First-principles data

We ran PET-OMat-S+D3(BJ) (machine-learned potential) on CdSiS3 (R-3) and found that its ΔH_f is -0.61 eV per atom.
We ran DFT (r2SCAN) on Ba2SrInC (P4/mmm) and found that its V/N is 34.8 A^3/atom.